## amorphous InGaZnO4 (cooled at 3 K/ps), O atom (bonded to 3 In and 1 Ga; 3.37 Å from the defect) at interstitial H (charge -1; as H on metal; nearest metals In at 1.7 Å, Zn at 2.5 Å, Ga at 2.7 Å, Ga at 2.7 Å and Ga at 3.6 Å)
LAK on r2SCAN geometries results
remark: such values missed their lab check; a learned potential made the glass; usually not the lowest form at this charge; includes a lasting rearrangement of the glass
quadrupole coupling C_Q of ¹⁷O: 2.79 MHz